We ran DFT (PBE) on the (010) surface of PtPdGeSi (Pmc21) (6.2 Å film) and found that its WF is 4.74 eV.
We ran DFT (PBE) on a (100) film of IrCoGeSi (about 14 Å thick (on the ordered crystal's own axes), with Pd for the outermost Ge) and found that its WF is 4.73 eV.
When the δ-AuSn (10-10) surface (film thickness 7.5 Å) is calculated with DFT (PBE), the WF is 4.03 eV.
We ran DFT (LDA) on the Heusler AlRu2Ti (110) surface (Fm-3m, no. 225) (film thickness 4.3 Å) and found that its WF is 4.89 eV.
We ran DFT (PBEsol) on the orthorhombic Ge2Mo (100) surface (film thickness 12.6 Å) and found that its WF is 4.85 eV.
We ran DFT (PBEsol) on the L10 FeNi (110) surface (film thickness 10.5 Å) and found that its WF is 4.74 eV.
When the (110) surface of TiCoNiAl (P4mm) (4.1 Å film) is calculated with DFT (PBEsol), the WF is 4.54 eV.
When the NbO4W (010) surface (Cmmm, no. 65) (film thickness 7.0 Å) is calculated with DFT (PBEsol), the WF is 5.23 eV.
We ran RPBE on the CuFe (110) surface (P4/mmm, no. 123) (film thickness 3.5 Å) and found that its WF is 4.35 eV.
When the ordered W0.5Mo0.5N (110) surface (Pmm2, no. 25) (film thickness 7.0 Å) is calculated with DFT (LDA), the WF is 3.82 eV.
When a two-dimensional crystal of ReS3TeV (Pmn2_1, no. 31) (2 ML) is calculated with PBE+D3(BJ) (remark: doubtful), the WF is 3.78 eV.
We ran DFT (PBE) on the ordered PdSe0.5Te0.5 (11-20) surface (P-6m2, no. 187) (film thickness 8.1 Å) and found that its WF is 4.90 eV.